| Formula | Space group | Case | Functional | Remark | Result |
|---|---|---|---|---|---|
| Ta5Ru3 | P4/mmm | (110) surface plane, 6.7 Å film | HISS | doubtful: it includes the strain energy of another functional's geometry | surface energy per unit area 2.9 J/m^2 |
| GaAl2As3 | P3m1 | (11-20) surface, 8.0 Å film | HSE06@PBE | - | IP 5.6 eV |
| Sc3Ir2In3 | P-62m | (10-10) surface, 19.2 Å film | r2SCAN+D3(BJ)-ATM+SOC | doubtful: it includes the strain energy of another functional's geometry | surface energy per unit area 1.8 J/m^2 |
| RhAl3 | P6_3/mmc | (11-20) surface plane, 4.3 Å film | r2SCAN+D3(BJ) | - | WF 4.7 eV |
| NiSnSb | Pmn21 | (010) surface, 10.9 Å film | mBEEF | doubtful | N(E) within ~0.2 eV of E_F 0.561 states/eV per atom |
| AlGeP | P3m1 | (11-20) surface, 7.8 Å film | LDA | doubtful: it includes the strain energy of another functional's geometry | surface energy per unit area 1.1 J/m^2 |
| RhNi3 | Pm-3m | (111) surface plane, 4.1 Å film | PBEsol | - | WF 5.2 eV |
| CsK11Ga12H12 | C2/m | middle pair | r²SCAN | - | energy change ΔE on forming the pair from isolated defects -0.018 eV |
| MnPtSeS3 | Pm | - | SCAN+rVV10 | not the ground state | cell volume per atom 19 Å^3/atom |
| Sc4CoSb | C2/c | (110) surface, 12.8 Å film | PBEsol+U | - | WF 3.7 eV |
| BaNi2Cu3 | Cmcm | - | r²SCAN | - | lattice parameter along the a axis 10.16 Å; unit-cell edge length b 7.942 Å; lattice constant c 4.897 Å |
| MgCdZn2O4 | I-4m2 | (100) surface, 4.4 Å film | r²SCAN | - | theoretical E_g^dir 1.958 eV |